Simulation summary

GGA-PBEsol predicts that the (001) face of monoclinic Ag2 Ba2 Ca3 (C2/m) (t_film = 8.8 Å) has a density of states within about 0.2 eV of the Fermi energy of 0.847 states/eV per atom. GGA-PBEsol gives a neutral Fe vacancy (next to 2 Co and 6 Fe) in Fe8Co (I4/mmm) (27-atom cell, Fe-rich) an E_form of 2.42 eV. r2SCAN meta-GGA predicts that Hf at the Nb position (Hf_Nb) in monoclinic C3 Mo2 Nb2 (C2/m) (site fraction 1/8) has a density of states within about 0.4 eV of the Fermi energy of 0.387 states/eV per atom. SevenNet-l3i5 (machine-learned potential) gives the (010) face of orthorhombic Al3 Co1 Ir1 Ni1 (Amm2) (t_film = 8.2 Å) a surface energy γ of 1.54 J/m^2. GGA-PBEsol gives a neutral interstitial H atom (H_i) in tetragonal As2 O8 Sc1 Y1 (I-4m2) (36 atoms per supercell) a net spin magnetization integrated over the cell of 1 Bohr magnetons and a largest local spin magnetic moment μ_spin of 0.196 Bohr magnetons. AM05 gives the neutral Cl vacancy (V_Cl) in trigonal Cd1 Cl6 Cs1 Tl1 (P312) (27 atoms per supercell) a calculated max. energy gap near EF of 1.722 eV and a calculated energy gap between occupied and unoccupied states of 0.200 eV. r2SCAN meta-GGA gives a neutral interstitial Li atom (Li_i) in monoclinic Br1 H1 Na2 O1 (P21/m) (30 atoms per supercell) a maximum host-atom displacement of 0.549 Å. r2SCAN meta-GGA gives orthorhombic Ru6 Si5 Ti1 (Cmmm) a density of states within about 0.4 eV of the Fermi energy of 0.171 states/eV per atom.